First-principles data

[r2SCAN on r2SCAN+rVV10 geometries] clean Ru(0001) surface, surface Ru atom (bonded to 9 Ru, and to Cl of the adsorbate; level with the adsorbate-free surface's top heavy atom; one of 8 alike) beside the adsorbed product of the step TiCl2* → TiCl* + Cl* (earlier: TiCl4 dissociates at its bond to Cl, then the fragment gives Cl to the face), 0.99 nm⁻² coverage (remark: the product may have lower forms): initial-state Bader charge of Ru (no core hole) = 0.07 e, Bader charge of Ru with the core hole (hole charge included) = -0.21 e, range of initial-state Ru 3d5/2 core-level shifts among like atoms (max − min) = 0.10 eV